First-principles data

Compound  Space group  System  Functional  Remark  Result  expt.
CsPdCl3 (cesium palladium chloride)  Ibam  Ga-on-Pd substitution, 1 in every 8 substituted  DFT-r2SCAN  doubtful: this method may have relaxed the cell to another structure than the given one  largest spin moment on one atom 0.656 μB  -
L12 FePd3  -  Zr-on-Fe substitution, 1 in every 8 substituted  PBEsol+DMFT  -  largest lasting moment of a d shell in the paramagnet 3.016 μB; largest instantaneous moment of a d shell 3.129 μB  -
intermetallic CrPt  P4/mmm  -  DFT-HSE06  not the ground state  density of states within about 0.2 eV of the Fermi level 0.589 states/eV per atom; spin polarisation near the Fermi level 31.58 %; largest spin moment on one atom 3.168 μB  CrPt (CuAuI type, P4/mmm): ordered moment 2.24 μB (for Cr, 300 K, atomically ordered)
VPt14Zn  P4/mmm  Ni substituting for Pt (site 1 of 5), 1 in 28  DFT-PBEsol  -  density of states within about 0.4 eV of the Fermi level 1.121 states/eV per atom; spin polarisation near the Fermi level -3.74 %; net spin moment of the cell 0.517 μB; largest spin moment on one atom 0.377 μB  -
CaMg5Se6  C2/m  neutral Mg vacancy (site 1 of 3), 36-atom cell  DFT-r2SCAN  -  mean outward shift of the defect site's first shell of neighbours 0.070 Å; largest shift of a host atom 0.103 Å  -
(010) intermetallic Hf5ZrRu6 surface  Cmmm  film thickness 6.8 Å  GAM  -  calculated band gap 0.00 eV  -
beta-CuI  P-3m1  -  HSE06+D3  -  calculated smallest direct gap 2.940 eV; hole mass (harmonic mean over directions) 0.651 m_e  CuI (F-43m): hole mass 1.4 m_e (from emission band temperature shift, exciton-electron collision emission); CuI (sphalerite, F-43m): band gap 3.06 eV (298 K)
intermetallic HfFe4Pd  F-43m  neutral Pd antisite on the Hf site, supercell size: 24 atoms, reference: pure elements  DFT-HSE06  doubtful: it includes the strain energy of another functional's geometry  formation energy 0.38 eV  -
Pt2Pd4B (platinum palladium boride)  Fddd  In-on-Pd substitution, 1 in every 16 substituted  BEEF-vdW  -  density of states within about 0.4 eV of the Fermi level 0.735 states/eV per atom  -
(100) intermetallic Mg3Au2Zn2 surface  Cmmm  film thickness 10.1 Å  r2SCAN+SOC  doubtful: it includes the strain energy of another functional's geometry  surface energy 1.05 J/m²  -
La6CoTe2  P31m  -  DFT-PBEsol  -  density of states within about 0.4 eV of the Fermi level 1.023 states/eV per atom  -
NiAs-type PtSn  P6_3/mmc  Mn-on-Pt substitution, 6.25% Mn-doped  DFT-r2SCAN  -  lattice constant a 4.142 Å; lattice constant c 5.472 Å; mean distance from the doped site to its 8 nearest neighbours 2.754 Å; change in volume per atom 0.198 %  -
HfZr3Al2C2  P3m1  neutral Al vacancy (next to 6 Al and 6 Zr), 32-atom cell  DFT (LDA)  -  density of states within about 0.4 eV of the Fermi level 0.464 states/eV per atom  -
intermetallic LuCuIn  P31m  Sc-on-Lu substitution, 1 in every 9 substituted  DFT-PBEsol  -  substitution energy 0.06 eV  -
Zr2CoNiSb2 (zirconium cobalt nickel antimonide)  I-42d  (110) slab, film thickness 4.3 Å  DFT-PBEsol  -  work function 3.91 eV  -
(100) ordered PbS0.75Se0.25 surface  P2_1/m  film thickness 7.9 Å  DFT-PBEsol  -  surface energy 0.42 J/m²  -
Ta2NbC3 (tantalum niobium carbide)  P-3m1  -  DFT (LDA)  doubtful: it includes the strain energy of another functional's geometry  formation energy -0.65 eV per atom  -
LiSr4Ta3O12 (lithium strontium tantalum oxide)  Im-3m  -  DFT-PBEsol  -  calculated band gap 2.84 eV  -
intermetallic ScPdGa4  P2_1/m  -  DFT-r2SCAN  -  density of states within about 0.4 eV of the Fermi level 0.271 states/eV per atom  -
MgSc2ZrO (magnesium scandium zirconium oxide)  P4/mmm  neutral Sc vacancy, supercell size: 40 atoms, reference: pure elements  BLYP  doubtful: it includes the strain energy of another functional's geometry  formation energy 1.30 eV  -
(10-10) intermetallic LaIr surface  P6_3/mmc  film thickness 11.5 Å  TM  doubtful: it includes the strain energy of another functional's geometry  surface energy 1.15 J/m²  -
(001) MnAsSe surface  P2_1/c  film thickness 5.3 Å  DFT-PBEsol  -  magnetic moment 0.55 μB per atom  -
Cd2HgSe2Te  P3m1  (11-20) surface, 8.8 Å film  r2SCAN+D3(BJ)  -  ionization energy 5.60 eV  -
Ba2NiF6 (barium nickel fluoride)  -  slab cut parallel to the (0001) plane, thickness t ≈ 9 Å (ordered-cell indices), Pb substitution at the outermost Ba sites  rVV10  -  magnetic moment 0.22 μB per atom  -
YRh3Cu2  P6/mmm  -  DFT-r2SCAN  -  lattice constant a 5.214 Å; lattice constant c 4.029 Å  -
ordered Hf0.5Ti1.5P  I4mm  -  vdW-DF3-opt2  -  density of states within about 0.4 eV of the Fermi level 0.619 states/eV per atom  -
intermetallic CoCuAl5  R3m  -  DFT-r2SCAN  -  volume 14.1 Å³ per atom  -
Y2V2O7 (yttrium vanadium oxide)  C2/m  (110) slab, film thickness 10.7 Å  HISS  -  magnetic moment 0.18 μB per atom  -
(010) Pb3SnSe2Te2 surface  Cm  film thickness 11.0 Å  PET-OMat-S (machine-learned potential)  -  surface energy 0.31 J/m²  -
intermetallic PtAu5Cu6  Immm  neutral Cu vacancy (next to 7 Au, 4 Cu and 1 Pt), supercell size: 36 atoms, reference: pure elements  DFT-PBEsol  -  formation energy 0.74 eV  -
ordered ZnGeTe0.75Se0.25  P3m1  -  vdW-DF3-opt2  -  density of states within about 0.4 eV of the Fermi level 0.373 states/eV per atom  -
SrCu3Si2 (strontium copper silicide)  P6_3/mmc  -  DFT-PBEsol  -  density of states within about 0.4 eV of the Fermi level 0.371 states/eV per atom  -